| crystal | space group | case | method | remark | result |
|---|---|---|---|---|---|
| HfPdZn2(110) slab | F-43m, cubic | 8.9 Å thick | r2SCAN | - | electron work function 4.4 eV |
| AlIn4P2Sb3(100) slab | C2, monoclinic | 4.9 Å thick | PBEsol | - | surface energy γ 0.7 J/m2 |
| HgVO3 | P-1 | - | PET-OMat-S+D3(BJ) (machine-learned potential) | - | volume 15 Å³ per atom |
| AsPSc2 | P4/mmm, tetragonal | Se-on-As substitution (SeAs), 1 out of 8 | PBEsol | - | ΔE_sub -1.1 eV |
| Ge4Si3 | I-4m2, tetragonal | neutral Ge monovacancy (VGe) (site 5 of 5), supercell size: 70 atoms | TM | - | theoretical occupied-unoccupied gap 0.000 eV |
| C5Si3TaTi | P3m1, trigonal | - | r2SCAN | - | density of states within about 0.4 eV of the Fermi energy 0.191 states/eV per atom |
| BiLa2O5 | C2, monoclinic | S-on-O substitution (SO) (site 2 of 5), 1 out of 20 | PBEsol | doubtful | theoretical largest spacing between adjacent energy levels near the Fermi level 1.011 eV |
| La6NO5 | C2/m, monoclinic | - | MACE-MPA-0 (machine-learned potential) | - | shear modulus (VRH average) 62.60 GPa; modulus of elasticity (Hill average) 163.4 GPa; ν_VRH 0.305; isotropic aggregate V_P 5.416 km s⁻¹; speed of sound (shear waves, polycrystal) 2.868 km s⁻¹; elastic Debye temperature θ_D 372.1 K |